Calculated properties

Task: estimate the r²SCAN+rVV10 result for an unsaturated bond on a Ge atom bonded to three other Ge atoms, close to the interface of Al2O3 on Ge(001) (0.6 Å into the Ge from interface 2, the lower (001) face of Ge against Al2O3, total charge 0, reaction: Ge• + H2O → Ge-OH + H) (remark: one path at one site in one model; the bonds that change differ from those named; the released atom ends up bonded, not free; the start is hardly a minimum; not checked against measurements).
Answer: energy change from the isolated neutral dangling bond and gaseous H2O to the initial state -0.71 eV